First-principles data

AgLiF<sub>4</sub> (P2<sub>1</sub>/c) / r2SCAN+D3(BJ) (remark: doubtful) / mean electron effective mass 4.67 m_e
Ag<sub>3</sub>I<sub>2</sub>Br (P-6m2) / PBEsol / mean electron effective mass 0.14 m_e
NaBr (Fm-3m), in the AgBr lattice / r2SCAN / mean electron effective mass 0.32 m_e
Sn<sub>5</sub>PbBa<sub>4</sub>O<sub>15</sub> (P4/mmm) / LDA / mean electron effective mass 0.21 m_e
Cs2NaBiF6 (Fm-3m), on the lattice of Cs2CuBiF6 / r2SCAN / mean electron effective mass 1.29 m_e
Pb2ScNbO6 (P4/mmm), on the lattice of Ba2ScNbO6 / r2SCAN+rVV10 (remark: doubtful) / mean electron effective mass 0.46 m_e
ZnPbS<sub>2</sub> (R-3m), -4.5% biaxial strain parallel to (0001), zero out-of-plane strain / rev-vdW-DF2 / mean electron effective mass 0.16 m_e
ZnSnO<sub>2</sub> (P4mm) / optB88-vdW / mean electron effective mass 0.54 m_e